## amorphous indium gallium oxide with an atomic In:Ga ratio of 1:2, O atom (bonded to 1 In and 2 Ga; 3.80 Å from the defect) at an O vacancy with one H 3.6 Å away (charge -1; as H on metal; the missing O was bonded to 1 In and 2 Ga; the metals nearest to the vacant site are In at 1.5 Å, Ga at 1.7 Å, In at 2.5 Å, Ga at 3.0 Å and Ga at 3.3 Å)
r2SCAN results
remark: not checked against measurements; a learned potential made the glass; metals trap two of the electrons, and in HSE06 such forms are almost never as stable as charge +1; without the cell's charged background, about 0.2 eV higher per unit of positive charge; with the core hole its sign may differ
initial-state O 1s binding-energy shift (relative to its element's mean in the defect-free film): -0.27 eV
initial-state O 1s binding-energy shift (relative to the same atom without the defect): -0.44 eV